K₄Ag₂SbBi [Amm2], V_Ag×, 32-atom simulation cell, with respect to the elemental phases
functional: LDA
remark: doubtful: it includes the strain energy of another functional's geometry
E_f: 0.77 eV

Ag-Al compound Ag₄Al₇ [C2/m]
functional: BEEF-vdW
DOS within ~0.4 eV of EF: 0.317 states/eV per atom